Simulation summary

## MgO (Fm-3m), interstitial F
HSE results
remark: a lower state may be missing; the guest may have taken a host atom's site; the host's gap may be too narrow; this method missed its lab check
(1+/1−) CTL above the VBM: 3.01 eV
(1+/1−) CTL below the CBM: 3.52 eV

## MgAl2O4 spinel, Fe at the Mg position
DD-RSH-CAM results
remark: this method missed its lab check on levels
zero-phonon line for hole capture in charge state 0: 5.05 eV
dFC (hole capture, initial charge state 0): 1.33 eV
average phonon energy for hole capture in charge state 0: 89 meV
lower bound on the Huang–Rhys factor S for hole capture in charge state 0: 15.0
classical barrier for nonradiative hole capture in charge state 0: 2.60 eV
luminescence band maximum for radiative capture of a hole by the defect with charge 0: 3.72 eV

## Sc2Ni (Fd-3m), r2SCAN structure
HSE06 + Boltzmann transport with a constant mean free path results
remark: the same calculation in r2SCAN missed its lab check
apparent charge-carrier density from the modulus of the mean Hall constant at 295 K: 3.10 ×10²² cm⁻³
μ_Hall/ℓ (T = 295 K, MFP ℓ in nm): 0.779 cm2/V·s

## α-quartz SiO2 (No. 154), Re at the Si position, ground-state configuration in each charge state
HSE results
remark: the supercell may bias an open shell's anisotropy; not checked against measurements
defect level E(+1/0) − Ev, hydrostatic strain with ΔV/V₀ = -1.5%: 3.829 eV
defect level E(+1/0) − Ev, hydrostatic strain with ΔV/V₀ = +1.5%: 3.784 eV
defect level E(+1/0) − Ev, (001) biaxial strain of -2%: 3.819 eV
defect level E(+1/0) − Ev, (001) biaxial strain of +2%: 3.810 eV
Fermi level above EV at which the stable charge state changes between +1 and 0, for the lowest-energy defect orientation at -1% strain under uniaxial stress along [100]: 3.806 eV
Fermi level above EV at which the stable charge state changes between +1 and 0, for the lowest-energy defect orientation at +1% strain under uniaxial stress along [100]: 3.779 eV

## interstitial Ba in OSG (SiCOH) (a quarter of bridging linkages CH2), q = 0, average of the lowest-energy sites of the cells
r²SCAN results
remark: this method missed its lab check; the glass is a bond-switching model
minimum interatomic distance to Ba: 2.48 Å

## zinc-blende AlAs, interstitial H atom, each chemical potential set to the energy per atom of the pure element
rev-vdW-DF2 with HSE06 band edges results
remark: not checked against measurements
midgap formation energy: 1.25 eV
defect charge state q (EF at midgap): -1 e

## gas-phase reaction Mo(acac)3 + H2 → MoH(acac)2 + Hacac, acac: acetylacetonato
transition-state theory on ωB97M-V//PBE0-D3(BJ) results
remark: not checked against measurements; the saddle lies below the separated products; oxidative addition wasn't searched
base-10 logarithm of the per-molecule reaction rate in s⁻¹ at 200 °C and p(co-reactant) = 100 Pa: -10.7
base-10 logarithm of the per-molecule reaction rate in s⁻¹ at 300 °C and p(co-reactant) = 100 Pa: -8.0
base-10 logarithm of the per-molecule reaction rate in s⁻¹ at 400 °C and p(co-reactant) = 100 Pa: -6.2

## the Al adatom on Al/Rh-terminated CsCl-type RhAl(211), ideal cut
r²SCAN results
remark: not checked against measurements; this ideal face wouldn't be stable in equilibrium
hTST prefactor for jumps in the [01-1] direction: 17 THz
abs(ν‡), imaginary mode at the transition state, along [01-1]: 0.6 THz

## adsorbed NH3 on a bare monoclinic HfO2 (001) surface, coverage 0.95 × 10¹⁴ cm⁻², molecular state
r2SCAN+rVV10 results
remark: the surface is metastable, as it has a lower form
binding energy to the surface (negative if bound): -1.64 eV

## cubic Cu (No. 225), Ti_Cu–P_Cu defect pair, 108-atom host supercell
r²SCAN results
remark: this method missed its lab check on indium's pairs in Cu and Ag
binding energy of the lowest-energy configuration found (positive = attractive): 0.303 eV

## ferroelectric o-phase (Pca21) ZrO2 (001) layer between two grounded W (110) contacts, single-domain ferroelectric 4 cation planes thick, misfit taken up by straining bcc W, abrupt interfaces, taking P = 0 for cubic fluorite
r2SCAN+rVV10 results
remark: not checked against measurements
mean out-of-plane polar cation–anion displacement δz in the bulk crystal: 0.29 Å

## gas-phase reaction CoCp2 → CoCp + Cp
optB88-vdW//PBE0-D3(BJ) results
remark: not checked against measurements; a ground state's spin is unsure
reaction enthalpy at 298 K: 391.9 kJ/mol